Calculated properties

compound & space group & method & remark & result & measured \\
\hline
KNiO$_2$ & No. 12 & r2SCAN+U & the magnetic order is undecided & largest atomic moment 0.83 μB; magnetisation 0.17 T; lead of parallel spins over the best other order -0.2 meV per magnetic atom & - \\
Fe$_2$IBr$_3$ & No. 6 & r2SCAN+rVV10 & - & volume 26.8 Å³/atom & - \\
CaBeSiO$_4$ & No. 82 & HSE06 hybrid DFT & - & theoretical least direct gap 7.24 eV; density 2.80 g/cm³ & - \\
LuPtIn & Pnma & r2SCAN meta-GGA & - & volume 20.9 Å³/atom & - \\
GdRh2H3 & R-3m & r2SCAN meta-GGA & - & volume 10.8 Å³/atom & - \\
Mg$_2$BeF$_6$ & No. 4 & DFT (PBE) & - & energy of formation -3.38 eV/atom & - \\
Fe$_2$Mo$_3$O$_8$ & No. 8 & r2SCAN+U & - & density 5.78 g/cm³; energy above competing phases 192 meV/atom & Fe2Mo3O8 (kamiokite, P63mc): density 5.96 g/cm³ (measured specific gravity) \\
cubic double perovskite Cs$_2$AgInBr$_6$ & - & HSEsol & - & net moment 0.00 μB/atom & - \\
HfZn$_3$Ga$_2$ & No. 123 & r2SCAN meta-GGA & - & shear modulus 66 GPa; Young's modulus 163 GPa & - \\
CdMnOF2 & Cc & r2SCAN+U & - & largest atomic moment 4.10 μB; magnetisation 0.00 T; lead of parallel spins over the best other order -33.1 meV per magnetic atom & - \\
Cu$_2$MgGeSe$_4$ & No. 31 & HSE06 hybrid DFT & - & theoretical least direct gap 1.33 eV & - \\
TmMg4Ir4 & I4/m & r2SCAN meta-GGA & - & energy of formation -0.35 eV/atom & - \\